Compound, Space group, Case, Method, Remark, Result
monoclinic Be6Hg2Mg3ZnTe12, Cm, -, r²SCAN+SOC, doubtful: it includes the strain energy of another functional's geometry, E_f -0.49 eV atom⁻¹
rhombohedral BaNiGa2(11-20) surface, R-3m, 10.4 Å slab, SevenNet-0 (machine-learned potential), -, specific surface energy 0.66 J/m^2